compound & symmetry & system & method & remark & result \\
\hline
Pt2La3Si4 & C2/m & point defect Pt_Si⁰ (next to 2 Pt and 1 Si), calculated in a cell of 27 atoms & OFR2 & - & electronic density of states near the Fermi level (within about 0.4 eV) 0.588 states/eV per atom \\
ordered GaAs0.75Sb0.25 & Pm & - & MACE-MPA-0 (machine-learned potential) & - & V/N 25 Å3/atom \\
Ga6PAs3Sb2 & C222 & point defect As_Ga⁰ (next to 2 As and 2 Sb), calculated in a cell of 24 atoms & PBE0-1/3 & - & computed max. energy gap near E_F 1.269 eV; computed gap between the highest occupied and lowest unoccupied levels 1.269 eV \\
RuIr3 & P63/mmc & (0001) surface, 10.9 Å film & DFT-r2SCAN & - & ⟨d_NN⟩ 2.651 Å; height difference between the highest and lowest nuclei in the film 8.618 Å; shortest interatomic distance d_min 2.635 Å \\
AlAg & Pmmn & point defect V_Ag⁰, calculated in a cell of 32 atoms & v2-sregTM & - & electronic density of states near the Fermi level (within about 0.4 eV) 0.270 states/eV per atom \\
MgHfPtPd & F-43m & - & mBEEF & - & electronic density of states near the Fermi level (within about 0.4 eV) 0.507 states/eV per atom \\
ordered La2Br2.5Cl0.5 & C2/m & point defect V_La⁰ (next to 4 Br and 2 Cl), calculated in a cell of 30 atoms & DFT-r2SCAN & - & mean radial displacement of the defect's first coordination shell (positive outward) -0.080 Å; largest displacement magnitude among host-lattice atoms 0.396 Å \\
PdGeSe4 & - & 2D slab & TASK & - & electron affinity χ 5.0 eV \\
PdSc2Si2 & - & (100) slab, thickness: approx. 13 Å, indexing: ordered cell & MS1 & - & electronic density of states near the Fermi level (within about 0.2 eV) 0.567 states/eV per atom \\
(0001)-oriented ordered Sn0.5Ge0.5 surface & P63/mmc & 7.1-Å-thick slab passivated with hydrogen & DFT-r2SCAN & - & electron affinity χ 4.3 eV \\
ordered RuGe0.125Si0.875 & P4/mmm & point defect V_Si⁰ (site 1 of 5), calculated in a cell of 32 atoms & optB88-vdW & - & electronic density of states near the Fermi level (within about 0.4 eV) 0.300 states/eV per atom \\
OsTaSb & - & (110) slab, approximately 13 Å thick, indexed in the ordered unit cell, with Bi on the outermost Sb sites & MGGAC & doubtful: so small a gap may close between the k-points & computed E_g 0.1 eV \\